Computed values

1. Ca2CoSn8 in No. 123: r²SCAN quadrupole coupling size (Co) 1.78 MHz, highest NQR line (Co) 0.381 MHz
2. Nb5CuSn3 in No. 193: r²SCAN unscreened plasma energy of free electrons 2.53 eV, least unscreened plasma energy over polarisations 2.33 eV, lowest plasmon 17.99 eV, sunlight absorbed by an opaque piece 44 %, daylight through a 10 nm film 25 %, width of hyperbolic range 0.00 eV
3. Y6C2Se2S in No. 12: r²SCAN bulk modulus 87 GPa
4. SrPt5Sb2 in No. 71: r²SCAN colour CIELAB (L*) 79, colour CIELAB (a*) -1, colour CIELAB (b*) 9, colour CIELAB (C*) 9